DFT results

* CrPd$_5$Te (P4/mmm, #123): r2SCAN+rVV10 (remark: not the ground state) density of states within about 0.4 eV of the Fermi level 0.763 states/eV per atom, spin polarisation near the Fermi level 61.80 %, largest spin moment on one atom 3.673 μB
* CdZnSi$_2$P$_4$ (I$\bar{4}$, #82), Au$_{\mathrm{Cd}}$, 1 in 5: GAM net spin moment of the cell 0.905 μB, largest spin moment on one atom 0.161 μB
* Al$_3$Ga$_5$P$_4$As$_4$ (P$\bar{1}$, #2): DFT (LDA) density of states within about 0.4 eV of the Fermi level 0.359 states/eV per atom
* AuInSb (F$\bar{4}$3m, #216), neutral In$_{\mathrm{Au}}$, 48-atom cell: DFT-PBEsol density of states within about 0.4 eV of the Fermi level 0.514 states/eV per atom
* Ca$_5$ZnPb$_3$ (P6$_3$/mcm, #193), (10$\bar{1}$0) face, 8.1 Å film: DFT-r2SCAN surface energy 0.8 J/m²
* WN$_2$ (Fd$\bar{3}$m, #227), Ta$_{\mathrm{W}}$, 1 in 8: r2SCAN+D3(BJ)-ATM (remark: doubtful) net spin moment of the cell 0.000 μB, largest spin moment on one atom 0.000 μB
* K2TlInO4 (P2/m), neutral Tl vacancy, 32-atom cell: MVS net spin moment of the cell 2.994 μB, largest spin moment on one atom 0.356 μB
* MgTi$_2$C (R$\bar{3}$m, #166): PET-MAD-S 1.6 (machine-learned potential) (remark: without LO-TO splitting) highest zone-center phonon frequency 633 cm⁻¹
* Mg$_2$Pd$_3$Sb (P$\bar{3}$m1, #164): PET-OMat-S (machine-learned potential) shear modulus (Hill average) 29.01 GPa, Young's modulus (Hill average) 79.41 GPa, elastic constant C11 158.0 GPa, elastic constant C12 76.94 GPa, elastic constant C13 66.77 GPa, elastic constant C33 171.7 GPa
* HfNbN (P4/nmm, #129): DFT-HSE06 density of states within about 0.4 eV of the Fermi level 0.357 states/eV per atom
* Ag6Mo2O7F3Cl (P3m1): DFT-HSE06 theoretical widest gap near the Fermi level 3.134 eV, theoretical gap between filled and empty levels 3.134 eV
* KAgCO$_3$ (Pcca, #54), neutral O$_{\mathrm{i}}$, 24-atom cell: rSCAN theoretical widest gap near the Fermi level 1.288 eV, theoretical gap between filled and empty levels 0.331 eV
* IrGe4 (P3121), Ru substituting for Ir, 1 in 6: DFT (LDA) density of states within about 0.4 eV of the Fermi level 0.267 states/eV per atom
* HgCoC4N4S4 (C2), neutral H interstitial, 28-atom cell: mBEEF theoretical widest gap near the Fermi level 1.232 eV, theoretical gap between filled and empty levels 1.232 eV
* H$_3$CuZnO$_3$Cl (P2$_1$/m, #11): DFT-PBEsol largest spin moment on one atom 0.626 μB
* TiMnPtAl (F$\bar{4}$3m, #216): r2SCAN+rVV10 formation energy -0.7 eV per atom
* Ca$_2$RuRh$_3$Si$_4$ (P$\bar{4}$m2, #115), neutral V$_{\mathrm{Ca}}$, 30-atom cell: DFT-PBEsol density of states within about 0.4 eV of the Fermi level 0.414 states/eV per atom
* PtPd$_{14}$Bi (Amm2, #38), neutral Pt$_{\mathrm{Pd}}$ (site 7 of 7), 32-atom cell: vdW-DF-C09 density of states within about 0.4 eV of the Fermi level 1.511 states/eV per atom
* Y6C2N (C2/m): DFT-r2SCAN density of states within about 0.4 eV of the Fermi level 0.692 states/eV per atom
* BiInSe$_3$ (Pnma, #62), (100) face, 9.8 Å film: PBEsol+D3(BJ) ionization potential 5.8 eV
* PbAt$_2$ (R$\bar{3}$m, #166), atomically thin sheet, 2 layers: r2SCAN+rVV10+SOC ionization potential 5.2 eV
* ordered Mg$_{0.75}$Hg$_{0.25}$Te (P$\bar{4}$3m, #215), Br$_{\mathrm{Te}}$, 1 in 16: DFT (LDA) (remark: doubtful: it includes the strain energy of another functional's geometry) substitution energy -0.2 eV
* PtAg15 (P-6m2), neutral Ag vacancy (site 4 of 5), 32-atom cell: DFT-PBEsol density of states within about 0.4 eV of the Fermi level 0.304 states/eV per atom
* In$_2$B$_2$PAs$_3$ (Cm, #8): DFT-HSE06 mean electron effective mass 0.25 electron masses
* MgVSiO$_5$ (Cc, #9), neutral v$_{\mathrm{Mg}}$, 32-atom cell: MGGAC net spin moment of the cell 1.976 μB, largest spin moment on one atom 1.007 μB
* MoSeTe (P63mc), sheet, 2 layers: rev-vdW-DF2 (remark: doubtful) ionization potential 4.4 eV
* Co2Pt2Ni5 (C2/m), (001) surface, 10.8 Å film: HISS density of states within about 0.2 eV of the Fermi level 0.192 states/eV per atom, spin polarisation near the Fermi level -11.16 %, largest spin moment on one atom 2.518 μB
* Ti$_3$NiS$_6$ (R$\bar{3}$, #148), (11$\bar{2}$0) face, 11.5 Å film: r2SCAN+rVV10 (remark: doubtful: it includes the strain energy of another functional's geometry) surface energy 0.8 J/m²
* TiNbRu$_2$ (P4/mmm, #123), (110) face, 4.3 Å film: GAM (remark: doubtful: it includes the strain energy of another functional's geometry) surface energy 2.6 J/m²
* Ta$_4$Cr$_2$C$_3$ (P3m1, #156), Hf$_{\mathrm{Ta}}$ (site 4 of 4), 1 in 16: DFT-PBEsol density of states within about 0.4 eV of the Fermi level 0.459 states/eV per atom
* MgCo$_4$Ge$_6$ (I$\bar{4}$2m, #121): DFT-r2SCAN lattice constant a 6.103 Å, lattice constant c 8.598 Å, density 7.215 g/cm³, mean distance to the nearest neighbour 2.340 Å, shortest distance between two atoms 2.278 Å
* VCu$_5$Al$_2$ (Pmmm, #47), neutral Al$_{\mathrm{Cu}}$ (next to 8 Cu), 32-atom cell: r2SCAN+rVV10 density of states within about 0.4 eV of the Fermi level 0.314 states/eV per atom, net spin moment of the cell 0.000 μB, largest spin moment on one atom 1.935 μB